Simulation summary

Crystal & Case & Functional & Remark & Result \\
\hline
4H-silicon carbide & C-Al pair (C$_\text{i}$–Al$_\text{Si}$), 4H polytype, charge -1, on the Si site with 4 C at 1.88 to 1.89 Å and the C site with 4 Si at 1.88 to 1.90 Å, atom: C with 1 C at 1.34 Å, 2 Si at 1.78 to 1.87 Å and 1 Al at 2.12 Å, part of the defect & DFT-r2SCAN & - & ground-state partial charge on carbon from Bader analysis -1.42 e \\
α-cristobalite SiO2(101) with 4.9 single silanols per nm² & C atom (in C10H15Sr; bonded to 3 C and Sr; one of 5 alike) of reacted Sr(C5Me5)2 (split into C10H15Sr (on O) and C10H16 (with H from the slab, with no bond to the surface)), coverage 0.61 per nm² & r²SCAN on r²SCAN+rVV10 geometries & other products may be lower & initial-state Bader charge of C (no core hole) -0.11 e; Bader charge on C in the core-hole state, including the charge of the hole -1.24 e; Bader electrons gained by the adsorbate upon core-hole creation (overestimates the charge transfer) 0.07; difference between the highest and lowest initial-state C 1s shifts of like atoms 0.08 eV \\
monoclinic hafnium dioxide & Sr-C pair (Sr$_\text{Hf}$–C$_\text{O}$), charge +2, on the O site with 3 Hf at 2.04 to 2.14 Å, atom: C with 2 O at 1.30 to 1.35 Å and 2 Hf at 2.38 to 2.58 Å, part of the defect & DFT-r2SCAN & - & ground-state partial charge on carbon from Bader analysis 1.16 e \\